Simulation summary

r2SCAN run on RhScY3 (C2/m, No. 12) finished: mean Bader basin volume (Y) = 26.3 Å³, mean Bader basin volume (Sc) = 23.3 Å³, mean Bader basin volume (Rh) = 39.4 Å³
r2SCAN run on ScCo6Si6 (P6/mmm) finished: plasma frequency = 3.71 eV, rms Fermi velocity = 4.68 ×10⁵ m/s, resistivity times mean free path = 17.7 ×10⁻¹⁶ Ω m², lowest plasma frequency = 2.03 eV, highest plasma frequency = 5.74 eV, resistivity times mean free path along best axis = 7.61 ×10⁻¹⁶ Ω m²